{"formula": "ordered ZnSe0.75S0.25", "sg": "R3m, no. 160", "case": "N-on-S substitution", "xc": "r²SCAN with HSE06 band edges", "(0/1−) CTL above the VBM [eV]": 0.11, "(0/1−) CTL below the CBM [eV]": 2.36}
{"formula": "Lu2Ge2O7", "sg": "P-1, no. 2", "case": "O interstitial", "xc": "r²SCAN with HSE06 band edges", "remark": "further charges may be stable", "(1−/2−) CTL above the VBM [eV]": 1.90, "(1−/2−) CTL below the CBM [eV]": 3.40}
{"formula": "Sr2ZnSbP", "sg": "P2_1/m, no. 11", "case": "C-on-P substitution", "xc": "DFT-HSE06", "(0/1−) CTL above the VBM [eV]": 0.38, "(0/1−) CTL below the CBM [eV]": 0.61}
{"formula": "spinel ZnAl2S4", "case": "S interstitial", "xc": "DFT-HSE06", "(2+/1+) CTL above the VBM [eV]": 0.26, "(2+/1+) CTL below the CBM [eV]": 3.17, "(1+/0) CTL above the VBM [eV]": 0.88, "(1+/0) CTL below the CBM [eV]": 2.55}
{"formula": "CdIn4As4S", "sg": "R3m, no. 160", "case": "interstitial H", "xc": "DFT-HSE06", "(1+/0) CTL above the VBM [eV]": 0.47, "(1+/0) CTL below the CBM [eV]": 0.00}
{"formula": "BiScO3", "sg": "R3c, no. 161", "case": "interstitial H", "xc": "DFT-HSE06", "(1+/1−) CTL above the VBM [eV]": 3.32, "(1+/1−) CTL below the CBM [eV]": 0.97}
{"formula": "ordered In0.25Ga0.75N", "sg": "Cm, no. 8", "case": "interstitial H", "xc": "r²SCAN with HSE06 band edges", "(1+/0) CTL above the VBM [eV]": 2.16, "(1+/0) CTL below the CBM [eV]": 0.02}
{"formula": "MgP2", "sg": "P43212", "case": "Se on P's site, site 8b at 0.02 0.02 0.63", "xc": "r²SCAN with HSE06 band edges", "(1+/0) CTL above the VBM [eV]": 1.45, "(1+/0) CTL below the CBM [eV]": 0.71, "(0/1−) CTL above the VBM [eV]": 1.51, "(0/1−) CTL below the CBM [eV]": 0.64}
{"formula": "SrCu2GeS4", "sg": "P3_221, no. 154", "case": "interstitial H", "xc": "r²SCAN with HSE06 band edges", "(1+/0) CTL above the VBM [eV]": 0.85, "(1+/0) CTL below the CBM [eV]": 1.53, "(0/1−) CTL above the VBM [eV]": 0.86, "(0/1−) CTL below the CBM [eV]": 1.52}
{"formula": "baddeleyite-type HfO2", "case": "Sr-on-Hf substitution adjacent to a Si-on-Hf substitution", "xc": "DFT-r2SCAN", "remark": "some electrons of Si_Hf–Sr_Hf(-4) may be the host's own", "(2−/4−) CTL above the VBM [eV]": 4.71}
{"formula": "Ca2BiF", "sg": "P2_1/c, no. 14", "case": "F interstitial", "xc": "r²SCAN+rVV10 with HSE06 band edges", "remark": "further charges may be stable", "(1+/1−) CTL above the VBM [eV]": 0.38, "(1+/1−) CTL below the CBM [eV]": 1.18}
{"formula": "Sr5V3O12F", "sg": "P6_3/m, no. 176", "case": "F-on-O antisite defect, 12i Wyckoff site with reduced coordinates (0.09, 0.34, 0.57)", "xc": "r²SCAN with HSE06 band edges", "remark": "further charges may be stable", "(1+/0) CTL above the VBM [eV]": 3.75, "(1+/0) CTL below the CBM [eV]": 1.91}
{"formula": "ordered Hf0.5Zr0.5O2", "sg": "P2_1, no. 4", "case": "N-on-O substitution, Wyckoff position 2a (0.43, 0.14, 0.37)", "xc": "r²SCAN with HSE06 band edges", "remark": "further charges may be stable", "(0/1−) CTL above the VBM [eV]": 2.18, "(0/1−) CTL below the CBM [eV]": 3.52}
{"formula": "InGa2N3", "sg": "Cmc2_1, no. 36", "case": "O-on-N substitution, Wyckoff position 4a (0, 0.19, 0.59)", "xc": "DFT-HSE06", "(1+/0) CTL above the VBM [eV]": 2.15, "(1+/0) CTL below the CBM [eV]": 0.02}
{"formula": "NaAgZnF4", "sg": "Imma, no. 74", "case": "interstitial H", "xc": "DFT-HSE06", "(1+/1−) CTL above the VBM [eV]": 2.99, "(1+/1−) CTL below the CBM [eV]": 0.79}
{"formula": "bromellite (BeO)", "case": "O vacancy adjacent to a F-on-O substitution", "xc": "DFT-r2SCAN", "remark": "F_O–v_O(-2) has rearranged away from the named sites", "(1−/2−) CTL above the VBM [eV]": 7.47}
{"formula": "α-quartz SiO2", "sg": "P3221", "case": "S on O's site next to Zr on Si's site", "xc": "PBE0", "remark": "S_O–Zr_Si(+3) may not be converged; the host may rearrange around S_O–Zr_Si(+2)", "(3+/2+) CTL above the VBM [eV]": 0.88}
{"formula": "Cd(CH4N2S)2(SCN)2·2H2O", "sg": "P-1", "case": "In on Cd's site", "xc": "DD-RSH-CAM", "remark": "further charges may be stable", "(1+/1−) CTL above the VBM [eV]": 3.94, "(1+/1−) CTL below the CBM [eV]": 2.53}
{"formula": "beta-PbO", "sg": "Pbcm, no. 57", "case": "Tl-on-Pb substitution", "xc": "DFT-HSE06", "(1+/1−) CTL above the VBM [eV]": 0.99, "(1+/1−) CTL below the CBM [eV]": 1.97}
{"formula": "hexagonal diamond Si", "sg": "P63/mmc", "case": "N on Si's site", "experimental value": "Si (Fd-3m): defect level below the conduction band = 0.19 eV (for N, donor), defect level below the conduction band = 0.045 eV (for N, donor, implanted nitrogen)", "xc": "r²SCAN with HSE06 band edges", "(1+/0) CTL above the VBM [eV]": 0.39, "(1+/0) CTL below the CBM [eV]": 0.58, "(0/1−) CTL above the VBM [eV]": 0.46, "(0/1−) CTL below the CBM [eV]": 0.51}
{"formula": "O1-NiO2", "sg": "P-3m1, no. 164", "case": "interstitial H", "xc": "DFT-HSE06", "(1+/0) CTL above the VBM [eV]": 1.24, "(1+/0) CTL below the CBM [eV]": 1.24}
{"formula": "KCu2NbSe4", "sg": "Ama2", "case": "K vacancy", "xc": "r²SCAN+rVV10 with HSE06 band edges", "(0/1−) CTL above the VBM [eV]": 0.13, "(0/1−) CTL below the CBM [eV]": 2.08}
{"formula": "perovskite KMgF3", "case": "Sc-on-Mg substitution", "xc": "DFT-HSE06", "(1+/0) CTL above the VBM [eV]": 7.98, "(1+/0) CTL below the CBM [eV]": 1.63}
{"formula": "CdGaAsS", "sg": "R3m, no. 160", "case": "Ga-on-Cd antisite defect", "xc": "DFT-HSE06", "(1+/0) CTL above the VBM [eV]": 1.39, "(1+/0) CTL below the CBM [eV]": 0.00}